Calculated properties

MgTe/Cd$_{0.25}$Mg$_{0.75}$Se$_{0.25}$Te$_{0.75}$ heterojunction, coherently strained to (001)-oriented CdTe
functional: HSE06 + SOC
conduction band offset ΔE$_{c}$ (positive if lower in MgTe): -0.562 eV
valence band offset ΔE$_{v}$ (positive if lower in Cd$_{0.25}$Mg$_{0.75}$Se$_{0.25}$Te$_{0.75}$): -0.147 eV
calculated energy gap of MgTe: 2.93 eV
calculated energy gap of Cd$_{0.25}$Mg$_{0.75}$Se$_{0.25}$Te$_{0.75}$: 2.23 eV

Mg$_{3}$AlTe$_{3}$Br$_{3}$ [R3, No. 146]
functional: r2SCAN+rVV10
formation energy: -1.07 eV per atom

film of Hf(0001) on Hf-terminated orthorhombic perovskite-type SrHfO$_{3}$(010)
functional: r2SCAN+rVV10 with HSE06 band edges
E$_{c}$ − E$_{F}$ at the interface: 1.57 eV

R-3c Al2O3(01-12) on R-3m SrCN2(11-20), fit 2
functional: r2SCAN+rVV10 with HSE06 band edges
valence band offset ΔE$_{v}$ (positive if lower in SrCN$_{2}$): -1.31 eV
conduction band offset ΔE$_{c}$ (positive if lower in SrCN$_{2}$): 2.48 eV

TmNi2RuBe2 intermetallic [Cmmm, #65]
functional: r²SCAN
crystallographic density D$_{x}$: 8.96 g cm⁻³
E$_{hull}$ (compound itself excluded from the hull): 23 meV per atom
density of states at the Fermi level: 0.52 per eV per atom

trigonal BaMg$_{2}$Bi$_{2}$(10-11) with a tetragonal SnO$_{2}$(100) overlayer
functional: r2SCAN+rVV10
ideal work of separation: 1.05 J/m²
shortest interfacial contact distance: 1.96 Å
interfacial dipole: 2.00 eV

Fm-3m Ag(111) on R-3m LiCoO2(0001)
functional: r2SCAN+rVV10 with HSE06 band edges
remark: this method failed a lab check: a barrier's change between two metals on one substrate
E$_{c}$ − E$_{F}$ at the interface: 2.49 eV
E$_{F}$ − E$_{v}$ at the interface: 1.76 eV

hexagonal LaBr$_{3}$(11-20) with a cubic NaF(100) overlayer
functional: r2SCAN+rVV10
ideal work of separation: 0.120 J/m²
shortest interfacial contact distance: 3.07 Å
interfacial dipole: 0.0734 eV

4H-CdBr$_{2}$(0001) [4H polytype] with a fcc Ag(111) overlayer, lattice match 2
functional: r2SCAN+rVV10 with HSE06 band edges
remark: this method failed a lab check: a barrier's change between two metals on one substrate
E$_{c}$ − E$_{F}$ at the interface: 0.158 eV
E$_{F}$ − E$_{v}$ at the interface: 3.73 eV

Sc$_{3}$P [Cmcm, No. 63]
functional: PBEsol
modulus of rigidity: 50 GPa
Young's modulus (Y): 125 GPa

Ba on top of BAs(001)
functional: r²SCAN
interface energy per unit area: -2.62 J/m²

ZrB3 [R-3m]
functional: r²SCAN
formation energy: -0.40 eV per atom

Fm-3m NaCl(110) on R-3m RbLaO2(10-14)
functional: r2SCAN+rVV10 with HSE06 band edges
valence band offset ΔE$_{v}$ (positive if lower in RbLaO$_{2}$): -1.94 eV
conduction band offset ΔE$_{c}$ (positive if lower in RbLaO$_{2}$): -0.000332 eV

rock-salt LiI(100) with a hexagonal Zr$_{3}$Al$_{3}$C$_{5}$(0001) overlayer
functional: r2SCAN+rVV10
shortest interfacial contact distance: 2.85 Å
interfacial dipole: 0.147 eV

film of Rh(001) on Pb-terminated tetragonal perovskite-type PbTiO$_{3}$(100)
functional: r2SCAN+rVV10
remark: this method failed a lab check: a work of adhesion's change between two substrates
ideal work of separation: 1.36 J/m²
effective work of adhesion min(W$_{sep}$, 2γ_metal): 1.36 J/m²
angle of contact: 124 °

I4/mmm In(101) on I4/mcm SrS2(112)
functional: r2SCAN+rVV10 with HSE06 band edges
remark: this method failed a lab check: a barrier's change between two metals on one substrate
E$_{c}$ − E$_{F}$ at the interface: 1.17 eV
E$_{F}$ − E$_{v}$ at the interface: 1.20 eV